According to r2SCAN+rVV10, a Si dangling bond (backed by two Si and one O) near the interface of SiO2 on Si(001) under 1.5% biaxial tension (0.7 Å into the Si from interface 2, total charge 0, reaction: Si• + H2 → Si-H + H) (remark: one path at one site in one model; the released atom ends up bonded, not free; the same calculation in HSE06 missed its lab check) has an energy of the initial state relative to the neutral dangling bond alone and H2 in the gas of 0.40 eV, an energy of the transition state relative to the neutral dangling bond alone and H2 in the gas of 0.87 eV, an energy of the final state relative to the neutral dangling bond alone and H2 in the gas of 0.31 eV and a reaction energy from separated reactants to separated products of 1.24 eV.

According to RPBE, a Si dangling bond bonded to two C atoms and one N atom near the interface between nitrided SiO2 and 4H-SiC(11-20) (0.6 Å into the 4H-SiC from interface 1, total charge 0, reaction: Si• + H2 → Si-H + H) (remark: one path at one site in one model; the same calculation in HSE06 missed its lab check) has an energy of the initial state relative to the neutral dangling bond alone and H2 in the gas of 0.47 eV, an energy of the final state relative to the neutral dangling bond alone and H2 in the gas of 1.15 eV and a reaction energy from separated reactants to separated products of 0.81 eV.

At the RPBE level, a Si dangling bond (backed by two Si and one Ge) near the interface of SiO2 on Si0.75Ge0.25(110) strained to Si (0.8 Å into the Si0.75Ge0.25 from interface 2, total charge 0, reaction: Si• + H2 → Si-H + H) (remark: one path at one site in one model; the released atom ends up bonded, not free; the same calculation in HSE06 missed its lab check) shows an energy of the initial state relative to the neutral dangling bond alone and H2 in the gas of 0.47 eV, an energy of the transition state relative to the neutral dangling bond alone and H2 in the gas of 1.34 eV, an energy of the final state relative to the neutral dangling bond alone and H2 in the gas of 1.08 eV and a reaction energy from separated reactants to separated products of 1.47 eV.